DFT results

When Sc_Si–B_Si in 4H-silicon carbide [P63mc] (4H polytype, charge -1, spin 1/2, on the hexagonal site of Si and the quasi-cubic site of Si, about Cs symmetry, nucleus: Sc with 5 C at 2.09 to 2.81 Å, part of the defect, 2.15 Å from the atom with the most spin) is calculated with PBEsol on HSE06 geometries (remark: not checked against measurements), the ⁴⁵Sc quadrupolar coupling constant CQ is 13.9 MHz.